{"formula": "hexagonal Pd2Si", "sg": "P-62m", "case": "dissolved Os, rich limits from the elemental reference phases or the onset of spontaneous vacancy formation, neglecting secondary compound phases", "xc": "optB86b-vdW on r2SCAN geometries", "remark": "the same calculation in r2SCAN missed its lab check", "equilibrium activation energy Q for diffusion via Pd vacancies in the Pd-rich limit, measured from its lowest-energy site [eV]": 2.94, "equilibrium activation energy Q for diffusion via Pd vacancies in the Si-rich limit, measured from its lowest-energy site [eV]": 1.93}